Calculated properties

crystal; symmetry; method; result
monoclinic Ba4C4F2MgN8; P21/c, monoclinic; DFT (r2SCAN); "density 4.47 g/cm³; energy above competing phases -26 meV/atom; cohesive energy 5.67 eV/atom"
K4Ta3O10; I4/mmm; DFT (r2SCAN); formation energy -2.70 eV/atom
SrZn2P2; P-3m1; LAK; formation energy -0.85 eV/atom
tetragonal Al3C4Y5; P4/mbm, tetragonal; DFT (r2SCAN); "density 4.56 g/cm³; energy above competing phases 8 meV/atom; cohesive energy 5.68 eV/atom; states at Fermi level 0.35 per eV per atom"